r²SCAN+rVV10 run on SnAs4Se7 (space group P-3m1), +2.4% uniaxial strain along [11-20] finished: strain energy per atom = 3.411 meV atom⁻¹, uniaxial tensile stress (negative in compression) = 1.955 GPa